Computed values

[HSE06 on r2SCAN geometries] hexagonal CSi [P63mc], Cr substituting for Si at the 90° Si-core basal Shockley partial, 4H polytype, Burgers vector 1/3⟨1-100⟩, line along ⟨11-20⟩, glide plane (0001), core structure: glide set, with the double-period reconstruction, one defect per 12.3 Å of line (remark: not checked against measurements): bulk defect level (-1/-2) above Ev = 3.04 eV